Simulation summary

[HSE06] α-aluminum(III) oxide, Ta_i, charge +1, spin 1, about S6 symmetry, nucleus: Al with 6 O at 1.79 to 2.23 Å, 2.3 Å from the atom with the most spin, mean of 2 alike (remark: the isotropic part lacks core polarization): smallest-magnitude principal value of the ²⁷Al hyperfine tensor = -26.8 MHz, aluminum-27 A-tensor principal value ranked second by magnitude = -27.7 MHz, principal ²⁷Al hyperfine coupling of largest magnitude = -27.7 MHz
[HSE06] wurtzite AlN (P63mc), Be on Al's site next to Ti on Al's site, charge -1, spin 1/2, about Cs symmetry, nucleus: Al with 4 N at 1.88 to 1.90 Å, 2.94 Å from the atom with the most spin, mean of 2 alike (remark: the isotropic part lacks core polarization): smallest-magnitude principal value of the ²⁷Al hyperfine tensor = 12.8 MHz, aluminum-27 A-tensor principal value ranked second by magnitude = 13.7 MHz, principal ²⁷Al hyperfine coupling of largest magnitude = 15.1 MHz